Computed values

Within DFT-LDA, the (11-20) surface of MnNiAl (P63/mmc) (6.2 Å film) is found to have a DOS near EF (about ±0.2 eV) of 1.000 states/eV per atom, a spin polarization around the Fermi energy of -44.06 % and a maximum local spin moment of 3.388 Bohr magnetons.
The (11-20) surface of MgCdTe2 (P3m1) (9.2 Å film) was studied in r²SCAN, where its mean nearest-neighbor separation equals 2.760 Å, its slab thickness d between the centres of the outermost atoms equals 7.412 Å and its minimum nearest-neighbour distance equals 2.722 Å.
The Va_Se (q = 0) defect (site 2 of 3) in a sheet of Mo₃SSe₃Te₂ (periodic cell with 27 atoms) was studied in GGA-PBEsol (remark: doubtful), where its ionization potential equals 5.3 eV.
The (112̄0) facet of GaInSb₂ (P3m1) (6.7 Å thin film) was studied in RPBE, where its ionization potential equals 4.8 eV.